DFT results

HSE06 predicts that Li3PS3O (space group Cm) (remark: doubtful: it includes the strain energy of another functional's geometry) has a heat of formation of -1.36 eV per atom.